First-principles data

In₅PAs₄ (space group Cm, monoclinic), (001) biaxial strain, ε_∥ = -4.5%, ε_⊥ = 0 by DFT (PBEsol) (remark: doubtful: the gap is so narrow that the bands may be crossed or inverted) -> computed bandgap 0.13 eV
Hf2Si3C4Ge (space group R3m), -1.5% biaxial strain in the (0001) plane by DFT (PBE) -> computed bandgap 0.00 eV
WMoTe₄, nanosheet by HSE06 hybrid DFT -> computed bandgap 0.00 eV
In4AlP2As3 (space group I-4m2) by HSEsol -> computed bandgap 1.12 eV
CdZnO₂ (space group P3m1, trigonal), +3% equibiaxial strain in (0001) by PBEsol+D3 -> computed bandgap 0.00 eV
ZnCdCu2F8 (space group Cmme) by PBE+U -> computed bandgap 2.76 eV
Sn₃GeO₈ (space group Pmmm, orthorhombic) by HSE06@PBE -> computed bandgap 2.53 eV
Ti4PtSi3 (space group Pm) by DFT (PBE) -> computed bandgap 0.00 eV
HgSiN₂ (space group P3m1, trigonal), 10 GPa by HSE06+D3(BJ) -> computed bandgap 0.00 eV
K₂NaFeF₆ (space group Fm3̄m, cubic), with the lattice vectors of Rb₂NaFeF₆ by HSE06 hybrid DFT -> computed bandgap 5.14 eV
WCoGe (space group P6̄2m, hexagonal), FM ordering by r2SCAN meta-GGA -> computed bandgap 0.00 eV
Ag₂GaAlO₄ (space group C2/m, monoclinic), 20 GPa by HSE06@PBE -> computed bandgap 2.21 eV
orthorhombic tridymite (silica) (space group C222₁, orthorhombic), +3% equibiaxial strain in (100) by HSE06@PBE -> computed bandgap 7.10 eV; vs experimental value: unstrained SiO2 (amorphous, fused silica): band gap 8.9 eV
Li₂Cu₂TiS₄ (space group I4̄2m, tetragonal) by HSE06 hybrid DFT -> computed bandgap 2.56 eV
CdHgBeTe₃ (space group P3m1, trigonal) by RPBE -> computed bandgap 0.67 eV
Cs₃Cl₂Br (space group Immm, orthorhombic) by r2SCAN meta-GGA -> computed bandgap 5.06 eV